Relaxed structures from a DFT study of the aqueous cleavage of the Si-Si bond of SiH2(OH)-SiH3 (a cluster model of silicon) by water (helped by NH3); 3 further explicit waters

They can include metastable forms and fragments. Learned potentials proposed many of the starting structures.

The reactants' complex (17 H, 1 N, 5 O and 2 Si atoms, singlet), relaxed in B3LYP-D4 in a continuum of water:
25
pbc="F F F"
O 0.709 0.548 0.104
Si 1.574 1.77 0.716
Si 0.328 3.058 2.253
O -1.738 -2.478 -0.042
N 1.032 -2.052 0.537
O -1.805 0.165 0.823
O 0.46 0.073 -2.467
O -1.116 -2.135 -2.721
H 0.554 0.305 -1.491
H 2.803 1.296 1.433
H 2.071 2.704 -0.345
H -0.131 2.241 3.412
H 1.134 4.188 2.799
H -0.888 3.646 1.622
H -1.887 -1.55 0.26
H -1.602 -2.396 -1.015
H 1.344 -2.288 1.484
H 0.062 -2.406 0.382
H 1.669 -2.482 -0.14
H -0.863 0.369 0.539
H -2.362 0.767 0.308
H 0.088 0.864 -2.884
H -0.574 -1.305 -2.671
H 1.002 -0.985 0.4
H -1.864 -1.916 -3.297

The products' complex (17 H, 1 N, 5 O and 2 Si atoms, singlet), relaxed in B3LYP-D4 in a continuum of water:
25
pbc="F F F"
O -0.225 1.085 0.294
Si 0.345 0.751 1.762
Si 1.896 -2.271 -0.547
O 0.326 -0.862 2.147
N 1.171 1.39 -1.871
O -2.121 -0.462 -0.731
O -1.892 -2.249 1.314
O -1.843 3.178 -0.137
H -1.423 0.151 -0.353
H 1.777 1.135 1.919
H -0.448 1.488 2.794
H 1.937 -3.184 0.621
H 2.542 -0.981 -0.21
H 2.637 -2.897 -1.672
H -1.494 3.925 0.371
H 0.981 2.317 -2.266
H -0.473 -1.39 1.896
H 0.901 0.679 -2.559
H 2.177 1.308 -1.692
H -2.943 0.051 -0.718
H 0.602 1.249 -0.936
H -2.065 -1.679 0.521
H -1.639 -3.113 0.954
H -1.225 2.422 0.067
H 0.495 -2.04 -0.966

An intermediate (17 H, 1 N, 5 O and 2 Si atoms, singlet), relaxed in B3LYP-D4 in a continuum of water:
25
pbc="F F F"
O 0.955 -1.922 -0.307
Si -0.206 -1.113 0.906
Si 1.46 0.346 1.739
O -0.231 -3.548 -2.109
N -1.873 2.146 0.651
O 1.596 0.038 -2.008
O -0.232 2.057 -1.658
O -1.491 -0.229 1.899
H 1.726 -2.354 0.093
H -1.03 -0.769 -0.284
H -0.416 -2.396 1.642
H 2.869 -0.017 1.404
H 1.391 0.456 3.228
H 1.254 1.736 1.23
H -0.821 -2.965 -2.609
H 0.202 -2.951 -1.441
H -1.252 2.114 -0.193
H -2.846 2.262 0.353
H -1.61 2.948 1.233
H 1.4 -0.742 -1.414
H 1.551 -0.31 -2.91
H 0.422 1.32 -1.769
H 0.292 2.869 -1.743
H -1.768 1.244 1.211
H -1.342 -0.222 2.857

An intermediate (17 H, 1 N, 5 O and 2 Si atoms, singlet), relaxed in B3LYP-D4 in a continuum of water:
25
pbc="F F F"
O -1.015 -0.681 1.727
Si 0.545 -1.081 2.107
Si 1.779 -1.945 -1.783
O -0.646 1.68 -1.884
N -1.657 -0.801 -1.073
O 1.626 -0.404 1.062
O -1.478 1.962 1.762
O 0.883 2.149 0.354
H -1.257 0.285 1.809
H 0.885 -0.566 3.452
H 0.6 -2.557 2.042
H 2.236 -1.268 -3.071
H 0.419 -2.421 -2.306
H 2.517 -3.265 -1.977
H -0.069 1.928 -1.121
H -1.306 2.387 -1.942
H -1.349 0.145 -1.41
H -1.516 -0.853 -0.043
H -2.644 -0.958 -1.303
H 1.723 -0.879 0.146
H -1.077 -1.52 -1.53
H -1.445 2.368 2.642
H -0.632 2.216 1.325
H 1.279 1.278 0.604
H 1.598 2.801 0.41
